{"compound": "AlCuBi2S5", "space_group": "Cmc2_1", "method": "r²SCAN shifted to the HSE06 gap + SOC", "refractive index at long wavelengths": 3.14, "electronic permittivity": 9.86, "refractive index at 589 nm": 3.77, "birefringence at long wavelengths": 0.212, "birefringence at 589 nm": 0.242, "onset of direct absorption at 1 per μm [eV]": 1.38}
{"compound": "Li4FeCr3O8", "space_group": "C2/m", "method": "r²SCAN+U", "electron density of states mass [m_e]": 41, "effective density of conduction states at 300 K [per cm³]": 6.5e+21, "distance to the next conduction band of its spin [eV]": 0.00, "hole mass [m_e]": 13, "hole density of states mass [m_e]": 9.9, "effective density of valence states at 300 K [per cm³]": 7.8e+20}
{"compound": "C9H16B10N2", "space_group": "P-1", "method": "r²SCAN+rVV10 shifted to the HSE06 gap", "refractive index at 589 nm (at 22° from b)": 1.69, "refractive index at 589 nm (at 23° from a)": 1.91, "refractive index at 589 nm (at 7° from c)": 1.97}
{"compound": "Ac2SiI2", "space_group": "R-3m", "method": "r²SCAN+rVV10", "electron density of states mass [m_e]": 2.6, "effective density of conduction states at 300 K [per cm³]": 1e+20, "distance to the next conduction band [eV]": 1.97, "hole mass [m_e]": 0.90, "hole density of states mass [m_e]": 4.5, "effective density of valence states at 300 K [per cm³]": 2.4e+20}
{"compound": "NiLa4Te", "space_group": "P2_1/m", "method": "r²SCAN", "volume [Å³/atom]": 32}
{"compound": "trigonal Cr2S3", "method": "r²SCAN", "bulk modulus [GPa]": 74}
{"compound": "FeRhPd", "space_group": "I4mm", "method": "r²SCAN", "colour CIELAB (L*)": 85, "colour CIELAB (a*)": -1, "colour CIELAB (b*)": 3, "colour CIELAB (C*)": 3}
{"compound": "La2RaF8", "space_group": "C2/m", "method": "r²SCAN", "mean Bader basin volume (Ra) [Å³]": 27.1, "mean Bader basin volume (La) [Å³]": 17.6, "mean Bader basin volume (F) [Å³]": 14.9}
{"compound": "kovdorskite (Mg2(PO4)(OH)·3H2O)", "method": "r²SCAN", "shear modulus [GPa]": 30.9, "Young's modulus [GPa]": 78.3, "Poisson ratio": 0.27, "density [g/cm³]": 2.33, "hydrostatic bulk modulus [GPa]": 54.3, "universal anisotropy index": 0.47}
{"compound": "SnBi2Se4", "space_group": "Cmcm", "method": "r²SCAN+rVV10", "gap slope with pressure [meV/GPa]": -33.2, "computed gap slope with log volume [eV]": 1.44, "computed least direct gap slope with log volume [eV]": 1.04, "hydrostatic bulk modulus [GPa]": 43.2}
{"compound": "Sn3NiLa3", "space_group": "C2/m", "method": "r²SCAN", "energy of formation [eV/atom]": -0.8}
{"compound": "UTe2Cl2", "space_group": "C2/m", "method": "r²SCAN+rVV10", "mean Bader charge (U) [e]": 2.04, "mean Bader charge (Te) [e]": -0.35, "mean Bader charge (Cl) [e]": -0.67}
{"compound": "Cd4ScLi3", "space_group": "P4/mmm", "method": "r²SCAN", "energy of formation [eV/atom]": -0.3}
{"compound": "Al3PdRh2", "space_group": "P4/mmm", "method": "r²SCAN", "resistivity times mean free path along worst axis [×10⁻¹⁶ Ω m²]": 18.1}
{"compound": "La2BiSe", "space_group": "R-3m", "method": "r²SCAN+rVV10", "states at the Fermi level per eV per atom of its element (La 5d)": 0.68, "states at the Fermi level per eV per atom of its element (La 4f)": 0.14, "states at the Fermi level per eV per atom of its element (Bi 6s)": 0.002, "states at the Fermi level per eV per atom of its element (Bi 6p)": 0.12, "states at the Fermi level per eV per atom of its element (Se 4p)": 0.051}
{"compound": "UScLiSe4", "space_group": "Imma", "method": "r²SCAN+rVV10", "volume [Å³/atom]": 26}